Compound	Case	Functional	Remark	Quadrupole coupling C_Q of ⁶⁷Zn [MHz]
non-crystalline InGaZnO4 formed by cooling at 270 kelvin per picosecond	Zn atom (bonded to 4 O at 1.92 to 2.14 Å), defect-free, quenched sample 6	LAK on r²SCAN geometries	such values missed their lab check; a learned potential made the glass	24.0